{"formula": "Co2NbScSb2(11-20) surface", "sg": "No. 160", "case": "film thickness 8.3 Å", "xc": "LDA", "average distance from each atom to its closest neighbor [Å]": 2.434, "film thickness (nucleus to nucleus) [Å]": 6.659, "shortest interatomic contact [Å]": 2.309}